Computed values

Cd2MgS3 (Immm) was studied in hybrid DFT (HSE06), where its calculated direct band gap equals 1.710 eV. Within hybrid DFT (HSE06), Sr_{K} (6-fold site) in H6K3Re (Fm-3m) (1 out of 12) (remark: doubtful) is found to have a calculated largest Eg near the Fermi energy of 1.051 eV and a calculated HOMO-LUMO energy gap ΔEHL of 1.051 eV. Within r2SCAN+SOC, a (10-10) slab of In5PtY3 (P-62m) (film thickness 12.8 Å) is found to have a WF of 3.68 eV. Ba_{Sr} in Ge4Ni2SrY (C2) (1 out of 4) was studied in DFT (r2SCAN), where its lattice constant a equals 4.258 angstrom, its cell length b equals 17.05 angstrom, its lattice parameter c equals 4.152 angstrom, its doped-site bond distance d_avg, averaged over the 15 nearest neighbours equals 3.300 angstrom and its relative change in volume per atom equals 1.311 %.